Simulation summary

At the PBEsol0 level, Cd6Se5Te (Pm) shows a calculated largest energy gap near the Fermi level of 1.722 eV and a calculated E_gap (HOMO-LUMO) of 1.722 eV.
At the PET-OMat-S (machine-learned potential) level, Ni2SrSi2N(100) surface (No. 139) (7.6-Å-thick slab) shows a surface energy σ of 1.28 J/m2.
At the DFT (r2SCAN) level, Cr3Pt3Au2 (Cmmm) (remark: not the ground state) shows an electronic density of states near the Fermi level (within about 0.4 eV) of 0.715 states/eV per atom, a spin polarization near the Fermi level of 59.97 %, a shear modulus (VRH average) of 57.10 GPa, a Young's modulus (Voigt–Reuss–Hill average) of 154.3 GPa, a maximum spin magnetic moment on a single atom of 3.643 μ_B and a VRH Poisson's ratio of 0.351.
According to r²SCAN+SOC, InGa3P2As2 (P-4m2) has a calculated largest energy gap near the Fermi level of 1.054 eV and a calculated E_gap (HOMO-LUMO) of 1.054 eV.